| formula | space group | system | method | remark | result |
|---|---|---|---|---|---|
| Al$_8$C$_2$S$_3$O$_5$ | P1, triclinic | - | r²SCAN | - | theoretical E$_{gap}$ 2.98 eV |
| Pd$_7$In | I4/mmm, tetragonal | (100) slab, 3.9 Å film | r²SCAN | - | mean nearest-neighbor separation 2.737 Å; slab thickness between the outermost nuclei 2.000 Å; closest atom–atom distance 2.710 Å |
| Rh$_2$Pd$_7$ | P-31m, trigonal | neutral Pd on the Rh site (Pd$_{Rh}$), 27-atom cell, Pd-rich | PBEsol | - | formation energy E$_f$ 0.10 eV |
| NbWSSe$_3$ | Pmn2$_1$, orthorhombic | ultrathin sheet, 1 layer | OFR2 | doubtful | work function φ 5.45 eV |